Q: What does PET-OMAD-S (machine-learned potential) give for Sr2ScSbO6 [P2_1/c]?
A: The mean atomic volume is 12.9 Å³ per atom.

Q: What does BEEF-vdW give for the Cd_Zn defect (site 3 of 3) in Sr2Pd4Zn5 [Fmmm] (on 1 of 15 sublattice sites) (remark: doubtful: it includes the strain energy of another functional's geometry)?
A: The ΔE_sub is 0.41 eV.

Q: What does r2SCAN give for a neutral Ga vacancy (site 1 of 2) in Ga2AlN3 [C2221] (48-atom cell)?
A: The net spin magnetisation per cell is 3 Bohr magnetons and the largest on-site spin moment is 0.544 Bohr magnetons.

Q: What does LDA give for the V_Ni⁰ defect in ScNi2Ga [Fm-3m] (32 atoms per supercell, pure elements as reference) (remark: doubtful: it includes the strain energy of another functional's geometry)?
A: The formation energy E_f is 0.72 eV.

Task: estimate the mBEEF result for the V_Ag⁰ defect in BaAgO2 [P4/mmm] (supercell of 32 atoms).
Answer: density of states within about 0.4 eV of the Fermi energy 0.316 states/eV per atom

Q: What does r2SCAN give for the La_Sr⁰ defect in Sr3LaFe4O12 [Im-3m] (40 atoms per supercell, pure elements as reference)?
A: The formation energy E_f is -2.30 eV.

Task: estimate the PBEsol result for the As_Te⁰ defect (6-fold site) in a sheet of As2Te3 (35-atom host supercell, As-rich regime) (remark: doubtful).
Answer: formation energy E_f 0.80 eV

Task: estimate the r2SCAN result for the (10-11) surface of Mg6Pt2Ag [P-3m1] (10.8 Å film).
Answer: work function φ 3.74 eV

Q: What does PET-OMat-S (machine-learned potential) give for Sc5As4S [I4/m]?
A: The elastic stiffness coefficient c44 is 41.11 GPa, the Poisson's ratio ν_H in the Hill approximation is 0.239, the longitudinal sound speed in the polycrystalline material is 5.891 km/s, the aggregate shear-wave velocity V_S is 3.449 km/s and the θ_D from the mean sound velocity is 418.6 K.

Task: estimate the r2SCAN result for the (10-10) surface plane of La3Rh2CuIn3 [P-62m] (film thickness 13.0 Å).
Answer: work function φ 2.63 eV

Task: estimate the PET-OMat-S (machine-learned potential) result for Mn3FeNi2 [P4/mmm].
Answer: incompressibility 135 GPa

Q: What does PBEsol give for the Ba_Sr defect in Sr2MgAg [Fm-3m] (on 1 of 16 sublattice sites)?
A: The ΔE_sub is 0.03 eV.

Q: What does MACE-MPA-0 (machine-learned potential) give for Sb substituting for Fe in FeAl6 [Cmcm] (1 in 4)?
A: The ΔE_sub is 3.90 eV.

Q: What does PBEsol give for Lu substituting for Mg (4-fold site) in Mg2Mo3O8 [P63mc] (1 in 4) (remark: doubtful: the cell isn't fully relaxed)?
A: The density of states within about 0.4 eV of the Fermi energy is 0.194 states/eV per atom.

Task: estimate the LDA result for Y2PdCuAl4 [Amm2].
Answer: density of states within about 0.4 eV of the Fermi energy 0.362 states/eV per atom

Q: What does vdW-DF-cx give for CrMnIrSi [F-43m] (remark: doubtful)?
A: The density of states within about 0.2 eV of the Fermi energy is 0.283 states/eV per atom, the mean carrier speed at the Fermi energy is 2.323 10⁵ m/s, the spin polarization P close to the Fermi level is 91.10 % and the largest on-site spin moment is 2.677 Bohr magnetons.

Task: estimate the PBEsol result for the (001) surface of AgInBi [Immm] (17.6 Å film) (remark: doubtful).
Answer: density of states within about 0.2 eV of the Fermi energy 0.420 states/eV per atom

Q: What does rMS-RPBEl give for a 2D sheet of RuTlOCl4?
A: The density of states within about 0.4 eV of the Fermi energy is 0.429 states/eV per atom.

Task: estimate the HSE03 result for the (110) surface of YHf4Ru5 [P4/mmm] (4.6 Å film).
Answer: work function φ 4.07 eV

Task: estimate the LDA result for the Si_Sn defect in CaLa2CSn [P2/m] (on 1 of 6 sublattice sites) (remark: doubtful: it includes the strain energy of another functional's geometry).
Answer: ΔE_sub 1.14 eV

Q: What does PBEsol give for the P_Te defect in HfZrCTe [P6_3mc] (on 1 of 8 sublattice sites)?
A: The density of states within about 0.4 eV of the Fermi energy is 0.222 states/eV per atom.

Q: What does r2SCAN give for a sheet of GeAsSe?
A: The a is 3.853 Å, the cell length b is 6.928 Å and the separation of the outermost nuclei along the surface normal is 3.457 Å.

Q: What does PBEsol give for Ta2RuRhGaAl [Amm2] (remark: doubtful: it relaxed to a cell whose proportions differ from the given one's by over 8%)?
A: The incompressibility is 218 GPa.

Task: estimate the r²SCAN+D3(BJ)-ATM result for the Sn_Te⁰ defect (7-fold site) in Cs2BaSn2Te4 [C2/m] (27 atoms per supercell, pure elements as reference).
Answer: formation energy E_f 2.85 eV

Q: What does r2SCAN give for a neutral Rh vacancy (site 3 of 4) in Mn2Rh9Cu [P4/mmm] (48-atom cell)?
A: The density of states within about 0.4 eV of the Fermi energy is 1.240 states/eV per atom, the spin polarization P close to the Fermi level is 32.05 % and the largest on-site spin moment is 3.850 Bohr magnetons.

Task: estimate the OFR2 result for a neutral Li vacancy in LiH2AsOF6 [Imma] (44-atom cell, from the pure elements) (remark: doubtful: it includes the strain energy of another functional's geometry).
Answer: formation energy E_f 6.50 eV

Q: What does PBEsol give for the Li_Pd defect (site 2 of 3) in Fe6CoPd3Ni2 [P4mm] (16.7% Li doping)?
A: The a is 2.579 Å, the cell length c is 21.49 Å, the average distance from the dopant site to its 12 nearest neighbors is 2.623 Å and the relative change in volume per atom is -1.325 %.

Q: What does r2SCAN give for the H_i⁰ defect in Zr3Ru2Si4 [C2/m] (27 atoms per supercell, pure elements as reference)?
A: The formation energy E_f is 0.21 eV.

Q: What does HSE06 give for the (100) surface plane of BaMgO2 [P4/nmm] (film thickness 5.9 Å)?
A: The computed minimum direct band gap is 3.569 eV.

Task: estimate the rev-vdW-DF2 result for the O_F defect in PtAgF6 [R-3] (on 1 of 24 sublattice sites).
Answer: density of states within about 0.4 eV of the Fermi energy 0.653 states/eV per atom

Q: What does PET-OMat-S (machine-learned potential) give for HfZrTa2Si2 [I4mm] (remark: without LO-TO splitting)?
A: The top zone-centre optical mode is 347 cm⁻¹.

Q: What does PBEsol give for the (11-20) surface plane of RuNi [P3m1] (film thickness 6.6 Å)?
A: The surface energy γ is 3.09 J/m^2.